{"compound": "wurtzite GaN", "space_group": "P63mc", "system": "Mg on Ga's site next to Mn on Ga's site, charge 0, spin 3/2, about Cs symmetry, nucleus: Mn with 4 N at 1.81 to 1.94 Å, part of the defect and with the most spin", "method": "HSE", "remark": "transition-metal guests' couplings missed their lab check; the orbital term is left out, and may be large", "principal ⁵⁵Mn hyperfine value (smallest in size) [MHz]": -34.9, "principal ⁵⁵Mn hyperfine value (middle in size) [MHz]": -65.6, "principal ⁵⁵Mn hyperfine value (largest in size) [MHz]": -168, "core-polarization part of the isotropic ⁵⁵Mn hyperfine coupling [MHz]": -253}